Calculations on Cᵢ in β-Si₃N₄ (charge 0, spin 1, about Cs symmetry) with HSE06 hybrid DFT (remark: such values missed their lab check; not corrected for spin contamination; values under 150 MHz may be the supercell's) yield an axial ZFS D_SS from the spin-spin interaction alone of 41901 MHz and a magnitude of the zero-field splitting parameter E (spin-spin contribution only) of 107 MHz.

Calculations on the reaction [C4H9S]* + Hf(MeCp)2Me2 → Me* + [C4H9S]Hf(MeCp)2Me (Hf(MeCp)2Me2 = dimethylbis(methylcyclopentadienyl)hafnium) at a full inhibitor layer of butanethiol (bound by BuSH + OH* → C4H9S* + H2O; 3.3 per nm²), less one molecule per cell, on amorphous HfO2 with 6.7 OH per nm² (1.19 nm² cell, gas at 10 Pa) with transition-state theory on ωB97M-V//r2SCAN+rVV10 (remark: not checked against measurements; one patch of a glass that a learned potential made; with estimated vibrations) yield a log10 of the surface reaction rate constant relative to the adsorbed state, k in s⁻¹, T = 250 °C of 0.4.

With r2SCAN meta-GGA, we obtain for an O atom (bonded to 1 In, 1 Ga and 1 Zn; to 2 In, 1 Ga and 1 Zn without the defect; 2.95 Å from the defect) at an O vacancy (charge +2; the missing O was bonded to 1 In and 2 Ga; nearest metals In at 2.3 Å, Ga at 2.5 Å, Zn at 2.9 Å, Ga at 3.1 Å and Ga at 3.5 Å) in InGaZnO₄ (amorphous, low density, 5.53 g/cm³) (remark: not checked against measurements; a learned potential made the glass; without the cell's charged background, about 0.2 eV higher per unit of positive charge; with the core hole its sign may differ) an initial-state O 1s binding energy relative to the average for oxygen in the defect-free film of 0.23 eV and an initial-state ΔBE(O 1s) vs. the same atom without the defect of -0.11 eV.

With PBEsol ΔSCF on r2SCAN+rVV10 geometries, we obtain for a surface O atom (bonded to 2 Al, and to Si of the adsorbate; 0.1 Å above the adsorbate-free surface's top heavy atom) beside reacted SiH2Cl2 (split into SiH2 (on O) and 2 × Cl (on Al)) on pristine α-Al₂O₃(0001) (coverage 0.73 per nm²) (remark: its lab check passed, but had no case like this; other products may be lower) an E_B(O 1s) (adsorbate-free surface E_vac = 0, calibrated to one experimental line) of 536.63 eV and a binding energy offset of the oxygen 1s photoemission peak from the substrate's own peak of 1.17 eV.

With PBEsol ΔSCF on r2SCAN+rVV10 geometries, we obtain for an Al atom (bonded to 3 C, and to O of the surface) of intact adsorbed AlEt3 on am-SiO₂ with a surface OH concentration of 4.1 per nm² (coverage 0.69 per nm²) (remark: not checked against measurements; one small patch, and a learned potential made the glass; the surface is metastable, as it has a lower form; at best metastable, as a reacted form is lower) a XPS chemical shift of Al 2p3/2 relative to aluminum bonded to 3 C in gaseous triethylaluminum (TEA) of -1.28 eV.

Calculations on gaseous Zn(C2H5)Cl (10 Pa in 100 Pa of N2) with unimolecular rate theory on ωB97M-V//PBE0-D3(BJ) (remark: this method missed its lab check on main-group rates) yield a log10 of the summed rate of all one-step unimolecular decomposition pathways in s⁻¹ at 100 °C of -18.0, a log10 of the summed rate of all one-step unimolecular decomposition pathways in s⁻¹ at 200 °C of -11.4, a log10 of the summed rate of all one-step unimolecular decomposition pathways in s⁻¹ at 300 °C of -7.1, a log10 of the summed rate of all one-step unimolecular decomposition pathways in s⁻¹ at 400 °C of -4.0 and a temperature where the summed rate of all one-step unimolecular decomposition channels equals 0.01 s⁻¹ of 485 °C.

With DFT (PBEsol), we obtain for oxygen-deficient Be-doped rutile TiO₂ (1 Ti-site Be and 1 O vacancy in 8 f.u.) (lowest arrangement found, stress-free, space group P1, the ideal rutile cell's axes a ≤ b, single domain at 0 K and fixed strain) (remark: the same calculation in r2SCAN+rVV10 missed its lab check; the cell is polar, so this may be a frozen ferroelectric's response; undoped rutile TiO2 comes out much too soft) a large-signal permittivity along c over ±1 MV/cm of 59.4, an electric polarisation induced by a 1 MV/cm field in the less polarisable sense of the c axis of 5.12 μC/cm2, a stored energy density U for a 1 MV/cm field in the less polarizable sense of the c axis of 2.53 J/cm³, an induced polarization P_ind at E = 1 MV/cm (along c, softer polarity) of 5.23 μC/cm2 and an energy storage density at 1 MV/cm in the softer direction along the c axis of 2.60 J/cm³.

Calculations on the gas-phase dissociation CoMe(CO)2⁺ → CoMe(CO)⁺ + CO with ωB97M-V//ωB97X-D3(BJ) (remark: not checked against measurements; unsure, as CCSD(T) disagrees; a ground state's spin is unsure) yield an E_diss at 0 K of 0.96 eV.

With r2SCAN + Boltzmann transport with a constant mean free path, we obtain for cubic Sc₃GaC [Pm-3m, No. 221] (r2SCAN structure) (remark: this method missed its lab check; its Fermi surface is small, so slight doping could change this greatly) a 1/(e·abs(mean R_H)) at 295 K of 0.0400 ×10²² cm⁻³ and a 295 K Hall mobility per nm of MFP of 6.22 cm²/Vs.

With RPBE on rescaled rev-vdW-DF2 geometries, we obtain for the Ru_Si defect in the first atomic layer of Si-terminated t-WSi₂(112) (Ru relaxes off the site) (remark: the same calculation in rev-vdW-DF2 missed its lab check on pure metals) a Ru-for-Si substitution energy vs. solid ruthenium and silicon of 1.08 eV and a solute segregation energy (zero at the corresponding site 4.4 Å deep, negative where this site is more stable) of -1.21 eV.

Calculations on Sn_Se in cadmoselite (CdSe) with r2SCAN+rVV10 with HSE06 band edges yield a ZPL position for hole capture by a center of charge 0 of 0.94 eV, a Franck-Condon shift d_FC for capture of a hole by a center of charge 0 of 0.32 eV, a mean phonon energy ħω for hole capture at q = 0 of 14 meV, a lower limit on the Huang–Rhys factor for hole capture by a center of charge 0 of 22.4, a classical barrier height E_b for nonradiative h⁺ capture at q = 0 of 0.30 eV and a free-to-bound emission linewidth at room temperature (hole capture in charge state 0) of 0.31 eV.

Calculations on gaseous HfCl(NMe2) (name: chloro(dimethylamido)hafnium) with ωB97M-V//ωB97X-D3(BJ) (remark: not checked against measurements; the spin-orbit correction may lower a closed shell slightly too much) yield an ionization energy without geometry relaxation of 6.94 eV, an IE_ad of 6.64 eV, a VEA of 0.36 eV and an EA_ad of 0.55 eV.

With LAK on r2SCAN geometries, we obtain for a Zn atom (bonded to 4 O at 1.96 to 2.05 Å) in amorphous InGaZnO_x (In/Ga/Zn molar ratio 5/1/3) (defect-free, quenched sample 4) (remark: such values missed their lab check; a learned potential made the glass) a nuclear quadrupole coupling constant C_Q of ⁶⁷Zn of -7.5 MHz.

Calculations on the reaction [C2H5O]* + Ru(EtCp)2 → EtCp* + [C2H5O]Ru(EtCp) (Ru(EtCp)2 = bis(ethylcyclopentadienyl)ruthenium) at a full inhibitor layer of ethanol (bound by EtOH + OH* → C2H5O* + H2O; 5.6 per nm²) on Cu₂O(100) with 5.6 bridging OH/nm² (model of native copper oxide) (1.43 nm² cell, gas at 10 Pa) with transition-state theory on HSE06-D3(BJ)//r2SCAN+rVV10 (remark: not checked against measurements; from a constrained structure, not a true saddle; the final products' energy is unknown; with estimated vibrations) yield a log10 of the net rate per site in s⁻¹ at 150 °C, ignoring competing reactions of -66.9, a log10 of the net rate per site in s⁻¹ at 250 °C, ignoring competing reactions of -54.2 and a log10 of the net rate per site in s⁻¹ at 350 °C, ignoring competing reactions of -45.6.

With DD-r2SCAN + one-dimensional multiphonon theory with HSE06 coupling, we obtain for In-site vanadium in bixbyite In₂O₃ (on the In site with 6 O neighbours at a mean 2.19 Å, net spin 1 μB at charge +1 and 2 μB at charge 0) (remark: the carrier changes its orbital on the way; other routes probably dominate; such values missed their lab check badly, and real capture can be far faster) a σ_n (direct multiphonon, 300 K, q = +1) of 1.5e-15 cm².

With r2SCAN+rVV10, we obtain for a free-standing (100) film of 4 cation layers cut from α-PbO2-type (Pbcn) TiO2 (indexed on a 4.5 × 5.5 × 4.9 Å cell, bare) (remark: not checked against measurements) an effective CN in cation plane 1, numbered from the surface inward and averaged over both faces of 4.5 and an effective CN in cation plane 2, numbered from the surface inward and averaged over both faces of 5.8.